Computed values

| Formula | Symmetry | Case | Method | Remark | Calculated band gap [eV] | measured |
|---|---|---|---|---|---|---|
| monoclinic HgPb₂Sn₃Te₆ | No. 12 | -2.4% uniaxial deformation along [010], cell otherwise fixed | DFT (r2SCAN) | - | 0.00 | - |
| monoclinic CdHg₄STe₆Zn₂ | No. 8 | - | DFT (r2SCAN) | - | 0.17 | - |
| tetragonal AuFeGa₂Rh₄ | No. 123 | (001) plane strained biaxially by +3% | hybrid DFT (HSE06) | - | 0.00 | - |
| monoclinic AlGa₂N₄Sc | No. 6 | under an applied pressure of 2 GPa | PBE0 | - | 4.80 | - |
| triclinic C₁₀H₁₆N₂O₈Pd | No. 1 | under an applied pressure of 0.5 GPa | r2SCANh | - | 3.82 | - |
| tetragonal Cd₄SSe₂Te | No. 115 | - | hybrid DFT (HSE06) | - | 1.35 | - |
| orthorhombic Ba₃O₇Ti₂ | No. 44 | - | hybrid DFT (HSE06) | - | 3.57 | - |
| trigonal S₇TaTeW₃ | No. 156 | - | TASK | - | 0.00 | - |
| cubic BiCs₂I₆In | No. 225 | - | vdW-DF-cx | - | 0.61 | - |
| Si2CP4 | Aea2 | +5.4% shear strain between [010] and [100] | sX-LDA | - | 0.21 | - |
| triclinic As₃Ga₃InSb | No. 1 | - | LC-ωPBE | - | 5.04 | - |
| monoclinic FeMn₃Pd₃ | No. 8 | - | PBEsol+DMFT | not the ground state | 0.00 | - |
| monoclinic S₄SnTe | No. 10 | [100]–[010] shear strain: +1.5% | evGW@r2SCAN | - | 1.45 | - |
| TaTiMoPd | P4mm | - | r2SCAN+rVV10 | - | 0.00 | - |
| monoclinic AgCNO | No. 11 | under an applied pressure of 1.5 GPa | TPSSh | - | 4.00 | - |
| monoclinic Ag₂Se₂SiTe₂Zn | No. 5 | under uniaxial strain of -2% in the [100] direction | DFT (r2SCAN) | - | 0.71 | - |
| tetragonal Au₂LaLi₂ | No. 139 | - | DFT (r2SCAN) | - | 0.00 | - |
| triclinic Ag₂CdGeSTe₃ | No. 1 | P1 chemical order, 50% hetero-pairs | hybrid DFT (HSE06) | - | 0.60 | - |
| Ag2TlNbO4 | I-42m | - | DFT (r2SCAN) | doubtful: it relaxed to a cell whose proportions differ from the given one's by over 8% | 2.15 | - |
| monoclinic C₂H₆Zn | No. 14 | - | DFT (LDA) | - | 4.04 | - |
| inverse Heusler FeGaTi₂ | No. 216 | under uniaxial strain of +1.2% in the [111] direction | vdW-DF-C09 | - | 0.00 | - |
| stannite-type Cu₂GeHgS₄ | - | biaxially strained by +2% in the (100) plane, cell otherwise fixed | hybrid DFT (HSE06) | - | 1.07 | unstrained Cu2GeHgS4 (high-temperature orthorhombic, Pmn21): band gap 1.6 eV |
| half-Heusler CoGeV | - | - | hybrid DFT (HSE06) | - | 1.62 | - |
| monoclinic Ag₃Ga₂LaO₆ | No. 12 | +2% uniaxial deformation along [100], cell otherwise fixed | r2SCANh+SOC | - | 2.08 | - |
| cubic Co₂InMn | No. 225 | constrained to the MnCo₂Al lattice | hybrid DFT (HSE06) | - | 0.00 | - |
| ZnAl2O4 spinel | Fd-3m | +3.6% biaxial strain in the (111) plane, other dimensions held | r2SCANh | - | 4.91 | - |
| rhombohedral Al₇Pd₂Y₃ | No. 166 | under uniaxial strain of +2% in the [0001] direction | rMS-RPBEl | - | 0.00 | - |
| monoclinic Co₂GeLa₂P₂Si | No. 11 | in the ferromagnetic phase | hybrid DFT (HSE06) | - | 0.00 | - |
| trigonal BGa₅P₄Sb₂ | No. 156 | - | hybrid DFT (HSE06) | - | 0.00 | - |
| rhombohedral Ge₃Si₄ | No. 166 | - | DFT-PBEsol | - | 0.00 | - |
| monoclinic ordered Ca₃As₁.₅P₀.₅ | No. 8 | - | DFT-PBEsol | - | 0.87 | - |
| wurtzite-stannite Ag₂HgSe₄Sn | - | under uniaxial strain of -1% in the [001] direction | hybrid DFT (HSE06) | - | 0.47 | - |